formula; symmetry; system; method; remark; ¹⁷O HFC principal value A_ii (lowest in magnitude) [MHz]; intermediate-magnitude principal value of the ¹⁷O hyperfine tensor [MHz]; ¹⁷O principal hyperfine coupling constant (largest in magnitude) [MHz]; core contribution to the ¹⁷O Fermi contact term [MHz]
α-quartz silicon dioxide; P3221, No. 154; Cu(i)-Sn(Si) complex, charge +2, spin 1/2, about C1 symmetry, nucleus: O with 1 Si at 1.67 Å, 1 Sn at 1.97 Å and 1 Cu at 2.09 Å, 2.09 Å from the atom with the most spin; HSE06; -; -25.9; -26.1; -51.4; 6.02
α-Al2O3; R-3c; Si on Al's site next to Si on Al's site, charge +1, spin 1/2, about C1 symmetry, nucleus: O with 1 Si at 1.73 Å and 3 Al at 1.89 to 2.10 Å, 1.73 Å from the atom with the most spin; HSE06; this charge is never the stable one; -104; -105; -132; 5.28
monoclinic HfO2; P21/c; Ta on Hf's site next to interstitial N, charge +1, spin 1/2, about C1 symmetry, nucleus: O with 3 Hf at 2.05 to 2.08 Å, 3.16 Å from the atom with the most spin; HSE06; this charge is never the stable one; -4.26; -4.57; -22.9; 5.02
monoclinic zirconium oxide; P21/c, No. 14; Ga(Zr) center, charge +1, spin 1, about C1 symmetry, nucleus: O with 1 Ga at 1.98 Å and 3 Zr at 2.24 to 2.41 Å, 2.86 Å from the atom with the most spin; HSE06; a lower, rearranged state exists; -0.18; 1.65; -11.8; 3.99
beta-gallia; C2/m, No. 12; C(O)-C(O) complex, charge +1, spin 1/2, on the O site with 3 Ga at a mean 1.91 Å and the O site with 3 Ga at a mean 1.91 Å, about Ci symmetry, nucleus: O with 3 Ga at 1.81 to 1.95 Å, 3.36 Å from the atom with the most spin, mean of 2 alike; HSE06; -; -5.71; -5.92; -14.2; 2.00
rock-salt magnesia; -; Li(Mg)-B(Mg) complex, charge -1, spin 1/2, about Cs symmetry, nucleus: O with 5 Mg at 1.96 to 2.05 Å, 2.75 Å from the atom with the most spin; HSE06; -; -40.9; -40.9; -55.1; 2.93
bixbyite indium sesquioxide; -; Ti(In)-Mg(In) complex, charge +1, spin 1/2, on the In site with 6 O at a mean 2.18 Å and the In site with 6 O at a mean 2.19 Å, about C1 symmetry, nucleus: O with 1 Ti at 1.93 Å and 3 In at 2.32 to 2.48 Å, 2.25 Å from the atom with the most spin; HSE06; a lower, rearranged state exists; 0.00; -0.95; -149; 43.8
wurtzite zinc(II) oxide; -; Ga(Zn)-Ag(Zn) complex, charge +1, spin 1/2, about C1 symmetry, nucleus: O with 3 Zn at 1.94 to 1.99 Å and 1 Ag at 2.08 Å, 2.08 Å from the atom with the most spin; HSE06; -; 3.32; 3.62; -66.0; 19.6